DFT results

rutile tin(IV) oxide, cadmium substitutional on tin, charge -1, spin 1/2, about C2h symmetry, nucleus: Sn with 6 O at 2.06 to 2.07 Å, 4.21 Å from the atom with the most spin, mean of 4 alike | HSE06 (remark: the isotropic part lacks core polarization) | A(¹¹⁹Sn) principal value (smallest in magnitude): 17.1 MHz | A(¹¹⁹Sn) principal value (middle in magnitude): 17.5 MHz | largest-magnitude ¹¹⁹Sn A-tensor principal component: 17.9 MHz